DFT results

diamond cubic elemental silicon [No. 227], Au–N complex (Au_Si–N_Si), charge +1, spin 1/2, about C1 symmetry, nucleus: Si with 4 Si at 2.35 to 2.36 Å, 7.84 Å from the atom with the most spin | r²SCAN on HSE06 geometries | spin density integrated over the atom's Voronoi cell 0.031 electrons
bare RuAl(110), N atom (in C8H24N4Ta; bonded to 2 C and Ta, and to Ru of the surface; one of 2 alike) of reacted Ta(NMe2)5 (split into C8H24N4Ta (on Al and Ru), C2H5N (on Al and Ru) and H (on Ru)), coverage 1.00 per nm² | r²SCAN ΔSCF on r²SCAN+rVV10 geometries (remark: its lab check passed, but had no case like this; other products may be lower) | nitrogen 1s electron binding energy below the Fermi level after calibration against a single experimental peak 398.50 eV
the gas-phase reaction SiCl(CH3)3 + SiF(OSiH3)3 → SiF(CH3)3 + SiCl(OSiH3)3, second reactant: a molecular model of a fluoride; surface modeled: silica | transition-state theory with Eckart tunneling on PBE0-D3(BJ)//ωB97X-D3(BJ) (remark: not checked against measurements) | log10(k_∞/cm³ molecule⁻¹ s⁻¹) at 100 °C -38.1 | log10(k_∞/cm³ molecule⁻¹ s⁻¹) at 200 °C -33.4 | log10(k_∞/cm³ molecule⁻¹ s⁻¹) at 300 °C -30.3 | log10(k_∞/cm³ molecule⁻¹ s⁻¹) at 400 °C -28.1
reactant complex of the gas-phase abstraction Ir(MeCp)(chd) + OH → Ir(cyclo[C(CH2)CHCHCHCH])(chd) + H2O, doublet; chd: 1,3-cyclohexadiene | ωB97X-D3(BJ) | C–H distance (bond broken in the reaction) 1.10 Å | Mayer bond index of the C-H bond that the reaction cleaves 0.94 | O–H distance (bond formed in the reaction) 2.33 Å | Mayer bond order of the O–H bond formed in the reaction 0.03